Computed values

compound  system  theory  remark  result
gas-phase dissociative electron attachment e⁻ + Mo(CO)5(CNMe) → Mo(CO)5⁻ + CNMe  CNMe: methyl isocyanide  r²SCAN-D4//ωB97X-D3(BJ)  not checked against measurements  thermochemical threshold energy at 0 K -0.22 eV
low quartz (SiO2)  F–Ge complex (F(i)–Ge(Si)), charge 0, spin 1/2, about C1 symmetry, nucleus: O with 2 Si at 1.60 to 1.63 Å, 2.45 Å from the atom with the most spin  r²SCAN on HSE06 geometries  HSE06, which gave the structure, may spread the hole too far; in a test radical the isotropic part was over 25% off the all-electron value  isotropic ¹⁷O hyperfine coupling a -2.36 MHz; axial ¹⁷O hyperfine coupling b (A∥ = a + 2b) -9.28 MHz
isolated slab with 8 metal-atom layers built from bulk P42/nmc HfO2 in the (101) orientation  Miller indices referred to a 3.6 × 3.6 × 5.2 Å cell, clean surface  r²SCAN+rVV10  not checked against measurements  surface stress along the cell's 7.13 Å edge (positive if tensile) 5.99 N/m; surface stress perpendicular to the cell's 7.13 Å edge (positive if tensile) 5.14 N/m; magnitude of the shear surface stress along the cell's 7.13 Å edge 0.03 N/m
a-WO3 surface (4.1 OH nm⁻²) representing the native oxide of tungsten  reaction O-H* + Ru(tmm)(CO)3 → O-Ru(CO)3(tmm·H)* (Ru(tmm)(CO)3 = tricarbonyl(trimethylenemethane)ruthenium), A = 1.46 nm² per cell  r²SCAN+rVV10  this method missed its lab check on barriers; one patch of a glass that a learned potential made  activation barrier (from the adsorbed state) 0.94 eV; transition-state energy (relative to the separated reactants) 0.22 eV
S→Ni substitution (S in place of Ni) at the Σ3 (112)[1-10] symmetric tilt GB in CsCl-structure NiAl  solute swapped for a Ni atom 0.5 Å from the plane of the boundary, one per 0.80 nm² of boundary area  r2SCAN  not checked against measurements  segregation energy from a substitutional site in bulk NiAl (negative if bound) -0.79 eV
interstitial O in a stack of amorphous HfO2 between TaN(001) electrodes  6.6 Å from the electrode's outer plane at interface 1, in the amorphous HfO2, 8.0×10¹³ per cm²  r2SCAN  one site in one model; the defect moves or rebonds away from this site  number of Bader electrons that the electrode gains from the defect -0.48; Bader charge of the O atom -1.33 e; length of the O atom's shortest bond, to Hf 2.01 Å
chlorine impurity at the CSL Σ3 (111)[1-10] symmetric tilt boundary in face-centred cubic rhodium  substituting for Rh on the boundary plane, one solute atom per 0.75 nm²  r2SCAN  this method missed its lab check  segregation energy from a substitutional site in bulk Rh (negative if bound) -0.12 eV
stepped Si(001)-(2×1) with nonrebonded SB steps, H-terminated except at the reaction site  reaction Si2H5* + H* → SiH2* + SiH4(g) (elimination from an adsorbed fragment; the group's SiH3 leaves with the other site's H) at two neighbouring atoms of a step's edge (Si-Si2H5 and Si-H), A = 4.73 nm² per surface cell  HSE06-D3(BJ)//r²SCAN+rVV10  not checked against measurements; includes a rearrangement after desorption  desorption energy of the gaseous product -1.15 eV
Ru (0001), bare  RuO4 adsorbed on a full inhibitor layer of acetylacetone (enol) (bound by Hacac → C5H7O2* + ½ H2; 2.5 per nm²), less one molecule per cell,, A = 1.57 nm² per cell  r²SCAN+rVV10  not checked against measurements  molecular adsorption energy (negative if bound) -4.53 eV
gaseous AlMe(vinyl)  name: methyl(vinyl)aluminium  CCSD(T)//ωB97X-D3(BJ)  not checked against measurements  vertical ionization energy 7.07 eV; adiabatic ionization energy 6.24 eV; vertical electron affinity 0.72 eV; adiabatic electron affinity 1.10 eV; anion vertical detachment energy 1.35 eV
amorphous Al2O3 with 7.2 OH per nm²  reaction O-H* + MoO2Cl2 → O-MoO2Cl* + HCl at a full inhibitor layer of pivalic acid (bound by tBuCOOH + OH* → C5H9O2* + H2O; 3.6 per nm²), less one molecule per cell,, 1.11 nm² cell, gas at 10 Pa  transition-state theory on rev-vdW-DF2//r²SCAN+rVV10  not checked against measurements; from a constrained structure, not a true saddle; one patch of a glass that a learned potential made; the slab has a lower form; the true top may be higher; with estimated vibrations  Arrhenius activation energy of the reaction from the adsorbed state (400 °C) 0.98 eV; log10 of the rate constant of the reaction from the adsorbed state in s⁻¹ (400 °C) 5.9; log10 of the reaction probability per collision (400 °C) -5.7
S vacancy near the interface of a-SiO2 on ML MoS2  distance 1.5 Å from interface 2 into the MoS2 monolayer, site bonded to 3 Mo atoms  HSE06+D3(BJ)  one site in one model; the defect moves or rebonds away from this site; not converged with the cell's size; this method missed its lab check  vertical level above valence band of monolayer MoS2 (charge +1 to 0) 0.42 eV; relaxation energy after the vertical transition (charge +1 to 0) 0.23 eV; mass-weighted displacement ΔQ between the charge states (+1/0) 7.3 amu^½ Å